Simulation summary

Compound & Space group & System & Method & Remark & Result \\
\hline
polar orthorhombic (Pca21) Hf0.5Zr0.5O2 with Cd on 9.38% of the cation sites and compensating vacancies on 4.69% of the O sites & - & stress-free, one quasi-random Zr15Hf14Cd3O61 cell & r2SCAN+rVV10 & the polar phase is strongly distorted; a more distorted form of the stress-free polar phase is lower & density 7.935 g/cm³; effective polar phonon frequency 261 cm-1 \\
Al-doped m-Hf0.5Zr0.5O2 (P21/c), 12.5 cat% Al, with 3.12% compensating O vacancies & - & Hf14Zr14Al4O62 SQS supercell, one configuration, matched to the polar phase's (001) plane at +2% biaxial strain, own lowest-energy orientation & r2SCAN+rVV10 & - & density 7.441 g/cm³; effective polar phonon frequency 346 cm-1 \\
wurtzite AlN with Mg on 16.7% of the cation sites and Zr on 16.7% of the cation sites & - & (0001) film at 0% biaxial strain, one quasi-random Al32Mg8Zr8N48 cell & r2SCAN+rVV10 & - & density 3.709 g/cm³; effective polar phonon frequency (perpendicular to c) 600 cm-1; effective polar phonon frequency (along c) 489 cm-1 \\
vacancy-compensated Fe-doped Pca2₁ ZrO2, Fe on 12.5% of cation sites and vacancies on 3.12% of O sites & - & no applied stress, one SQS realization with cell contents Zr28Fe4O62 & r2SCAN+rVV10 & - & density 5.804 g/cm³; effective polar phonon frequency 283 cm-1 \\
trigonal tantalum nitride (Ta2N) & P-3m1 & randomly placed W atoms on Ta sites, 5% of Ta sites, equivalent to 3.0 per 100 total lattice sites & PBEsol & - & density 15.9 g/cm³; volume change from the perfect crystal with as many sites (uncertain by 0.5 points or more) -0.5 % \\
tetragonal (P42/nmc) HfO2 with Al on 12.5% of the cation sites, Ge on 6.25% of the cation sites and compensating vacancies on 3.12% of the O sites & - & stress-free, one quasi-random Hf26Al4Ge2O62 cell & r2SCAN+rVV10 & the tetragonal cell is distorted, and is tetragonal only on average & density 9.466 g/cm³; effective polar phonon frequency 287 cm-1 \\
Al5W & P6322 & randomly placed W atoms on Al sites, 6.2 per 100 lattice sites, or 8% of the Al sites & PBEsol & - & density 6.90 g/cm³; volume change from the perfect crystal with as many sites (uncertain by 0.5 points or more) 0.1 % \\
Sc-V co-doped m-ZrO2 (P21/c), 6.25 cat% Sc and 6.25 cat% V & - & no applied stress, one SQS realization with cell contents Zr28Sc2V2O64 & r2SCAN+rVV10 & - & density 5.619 g/cm³; effective polar phonon frequency 337 cm-1 \\
amorphous form of W64B20N16 & - & spin polarization not included & PBEsol on rescaled r2SCAN cells & not checked against measurements; a learned potential made the glass & density 16.25 g/cm³ \\
vacancy-compensated Y-doped Pca2₁ Hf0.5Zr0.5O2, Y on 6.25% of cation sites and vacancies on 1.56% of O sites & - & (111) film, biaxial strain ε = -1%, one quasi-random cation arrangement in a Hf15Zr15Y2O63 cell & r2SCAN+rVV10 & - & density 8.101 g/cm³; effective polar phonon frequency 311 cm-1 \\
polar Pca2₁ Hf0.5Zr0.5O2 with cation-site fractions of 6.25% Ca and 6.25% W & - & no applied stress, one SQS realization with cell contents Hf14Zr14Ca2W2O64 & r2SCAN+rVV10 & - & density 8.098 g/cm³; effective polar phonon frequency 298 cm-1 \\
vacancy-compensated Eu-doped Pca2₁ HfO2, Eu on 12.5% of cation sites and vacancies on 3.12% of O sites & - & no applied stress, one SQS realization with cell contents Hf28Eu4O62 & r2SCAN+rVV10 & - & density 10.028 g/cm³; effective polar phonon frequency 288 cm-1 \\